Q: What does ωB97M-V//ωB97X-D3(BJ) give for the gas-phase dissociative ionization e⁻ + GaH2(OH2) → GaH2 + H2O⁺ + 2 e⁻ (remark: not checked against measurements)?
A: The thermochemical threshold at 0 K is 12.85 eV.

Task: estimate the rev-vdW-DF2 result for surface decomposition of SiH3Br* to SiH3* + Br* on the Si termination of tetragonal-phase WSi2(112) (remark: this method missed its lab check).
Answer: reaction barrier measured from the adsorbed reactant 0.18 eV and TS energy vs. gas-phase reactant -0.21 eV